1. PdNiGe2 [P21/m], +4.5% biaxial strain in the (010) plane, other dimensions held: DFT-PBE density of states within about 0.2 eV of the Fermi level 0.394 states/eV per atom, energy relative to the unstrained cell 44.60 meV/atom, mean in-plane stress, positive in tension 9.493 GPa
2. Hf₃N₈Si₃ [#166]: DFT-PBEsol formation energy -1.2 eV per atom
3. BaCrSb2 [I4/mmm], -0.75% uniaxial strain along [001]: DFT-PBEsol mean transverse strain 0.271 %
4. AsBiNb₂S₄ [#164]: WC density of states within about 0.2 eV of the Fermi level 0.292 states/eV per atom
5. rutile TiO2 [P42/mnm], +2% uniaxial strain along [001], other dimensions held: GFN1-xTB (tight binding) energy relative to the unstrained cell 3.484 meV/atom, uniaxial stress, positive in tension 5.825 GPa
6. AsIPbSr [#25]: rVV10 volume 46 Å³ per atom
7. Co₄Fe₃Ni₂Si₃ [#164], under biaxial strain of -1% in the (0001) plane: DFT-PBE volume 11 Å³ per atom
8. Br₈FNTl₁₂ [#83]: PW91 hole mass (harmonic mean over directions) 0.450 m_e